Simulation summary

triclinic SiGe3O8 (P1) was studied in r²SCAN, where its volume per atom equals 15.8 Å³ per atom.
WIrCu (P4/nmm) was studied in r²SCAN, where its volume per atom equals 13.9 Å³ per atom.
Ge7Si (R3m) was studied in r²SCAN+SOC, where its volume per atom equals 22.4 Å³ per atom.
Within LDA, Y2CuAu (Fm-3m) is found to have a volume per atom of 20.6 Å³ per atom.